LaB2O4F in #61
functional: r2SCAN meta-GGA
total magnetic moment per atom: 0.00 μ_B/atom

Ti2MnO4 in #88
functional: r²SCAN+U+rVV10
remark: the magnetic order is undecided
total magnetic moment per atom: 0.43 μ_B/atom

IrSi64 in #166
functional: revTPSS
total magnetic moment per atom: 0.00 μ_B/atom

Zn3TeS2 in #36
functional: HSE06 hybrid DFT
total magnetic moment per atom: 0.00 μ_B/atom

Sn3AgLa3 in #63
functional: r2SCAN meta-GGA
remark: the magnetic order is undecided
total magnetic moment per atom: 0.15 μ_B/atom

ScSe2S in #63
functional: optB86b-vdW
total magnetic moment per atom: 0.00 μ_B/atom

Mn5Ge2Si in Cmcm
functional: r2SCAN meta-GGA
total magnetic moment per atom: 1.84 μ_B/atom

AlZnSbTe in #160
functional: HSE06 hybrid DFT
total magnetic moment per atom: 0.00 μ_B/atom

CdSrSb in #12
functional: r²SCAN+rVV10
total magnetic moment per atom: 0.00 μ_B/atom

MgLaCa in #129
functional: r²SCAN+rVV10
remark: the magnetic order is undecided
total magnetic moment per atom: 0.00 μ_B/atom

Tl3AsO4 in #173
functional: HSE06 hybrid DFT
total magnetic moment per atom: 0.00 μ_B/atom

GaNiV in #194
functional: r2SCAN meta-GGA
total magnetic moment per atom: 0.00 μ_B/atom

ordered Ba1.75Sr1.25MoN4 in #4
functional: r2SCAN meta-GGA
total magnetic moment per atom: 0.00 μ_B/atom

LaLuO3 in Pnma
functional: r2SCAN meta-GGA
total magnetic moment per atom: 0.00 μ_B/atom

WMnMg2O6 in #2
functional: r²SCAN+U
total magnetic moment per atom: 0.00 μ_B/atom

CdGeN2 in #26
functional: r2SCAN meta-GGA
total magnetic moment per atom: 0.00 μ_B/atom